formula & system & functional & remark & result \\
\hline
a-HfO$_2$ (6.7 OH/nm²) & reaction Hf(NEtMe)4 → HfC12H32N4(H)* (in which the surface's O-H bond parts, with what it took from the surface in brackets; Hf(NEtMe)4 = tetrakis(ethylmethylamido)hafnium), 1.19 nm² periodic slab model & r2SCAN+rVV10 & this method missed its lab check on barriers; crowded by its periodic images; includes a rearrangement of the surface; one patch of a glass that a learned potential made & surface reaction barrier starting from the adsorbed state 0.58 eV \\
clean TiN(100) surface & reaction [C6H5N]H* + ZnEt2 → [C6H5N]ZnEt* + C2H6 (ZnEt2 = diethylzinc) at a full inhibitor layer of aniline (bound by aniline → C6H6N* + ½ H2; 4.5 per nm²), less one molecule per cell,, 1.78 nm² periodic slab model & optB88-vdW//r2SCAN+rVV10 & not checked against measurements; its electronic state is in doubt & surface reaction barrier starting from the adsorbed state 1.79 eV; reaction energy with the products still adsorbed, referenced to the separated reactants -1.65 eV \\